Simulation summary

Compound	System	Functional	Remark	Energy of formation from the perovskites, 0.5 SrTiO$_3$ + 0.5 BaZrO$_3$ [meV per formula unit]
perovskite SrTiO3 with 4 Ba for Sr and 4 Zr for Ti in 8 formula units	one quasi-random cell, stress-free	PBEsol	not checked against measurements	143.9